DFT results

rubidium iodide (R3m) / AFQMC / cohesive energy 2.801 eV/atom; vs measured: RbI (Fm-3m): cohesive energy 2.7 eV per atom
SiH4 (I-43m) / AFQMC / cohesive energy 2.854 eV/atom
AsSF (P21) / AFQMC / cohesive energy 3.301 eV/atom
ZnAlAsSe (R3m) / AFQMC / cohesive energy 3.378 eV/atom